Calculated properties

- hexagonal InN (P63mc) with Se substituting for 6.25% of the N atoms (2.0×10²¹ cm⁻³), non-SOC calculation, ordered array of neutral impurities, host at its undoped r2SCAN lattice constants: HSE06 on r²SCAN geometries (remark: this method missed its lab check) EF − EV 2.644 eV, absorption-edge blueshift 2.263 eV, electron Drude effective mass 0.517 m0, bare plasma frequency ωp 2.31 eV
- α-Ga2O3:Ge (R-3c) with 1.56% of Ga replaced by Ge (6.5 × 10^20 cm^-3), non-SOC calculation, ordered array of neutral impurities, host at its undoped r2SCAN lattice constants: TASK on r²SCAN geometries (remark: the same calculation in HSE06 missed its lab check) EF − EV 5.317 eV, electron Drude effective mass 0.390 m0, bare plasma frequency ωp 1.51 eV
- InSb:Se (F-43m, N_Se = 4.5×10²⁰ cm⁻³, 3.12% of Sb sites), neutral dopants in a periodic supercell, lattice constants fixed at the undoped r2SCAN+rVV10 values, without SOC: DFT (r2SCAN) (remark: the same calculation in HSE06 missed its lab check; the Fermi level is uncertain; the doped cell's gap is inverted; the sampled k-points may miss some valleys) EF − EV 1.032 eV, absorption-edge blueshift 0.999 eV
- GaAlAs2:S (P-4m2, 6.25% of As sites, [S] = 1.4×10²¹ cm⁻³), ordered alloy, periodically repeated neutral dopants, lattice constants fixed at the undoped r2SCAN values, no SOC: LAK on r²SCAN geometries (remark: the same calculation in HSE06 missed its lab check; the sampled k-points may miss some valleys) EF − EV 2.257 eV, absorption-edge blueshift 0.323 eV, electron Drude effective mass 0.408 m0, bare plasma frequency ωp 2.15 eV